First-principles data

Q: What does HSE06 ΔSCF on r2SCAN geometries give for Ga-site Ti in monoclinic Ga1 In1 O4 Zn1 (P2/m) (Ga and Zn ordered in rows, charge +1, atom: Ga with 4 O at 1.87 to 1.88 Å, 3.2 Å from the defect) (remark: such values missed their lab check, which had only other elements)?
A: The Ga 2p BE shift vs. pristine crystal is 0.52 eV.